formula & space group & system & method & result \\
\hline
ZrHfPbBaO$_{6}$ & Pmmm, #47 & - & PBEsol & volume 14.3 Å³ per atom \\
Sn2Si4C5Ge & Pm & +2.4% uniaxial strain along [100] & r2SCAN & lattice constant a 4.706 Å; lattice constant b 3.168 Å; lattice constant c 10.78 Å; density 4.987 g/cm³; mean distance to the nearest neighbour 1.992 Å; shortest distance from Sn to its first shell of neighbours 2.121 Å \\
MgCdZnO3 & P3m1 & +2% biaxial strain in the (11-20) plane & GW (G0W0@PBE) & computed smallest direct gap 2.093 eV \\
NiCo$_{3}$Ru$_{3}$ & R3m, #160 & uniaxial strain ∥ [0001]: +1.5% & PBEsol & density of states within about 0.2 eV of the Fermi level 1.434 states/eV per atom; spin polarisation near the Fermi level -23.21 %; largest spin moment on one atom 1.469 μB; energy relative to the unstrained cell 3.373 meV/atom; uniaxial stress, positive in tension 6.220 GPa \\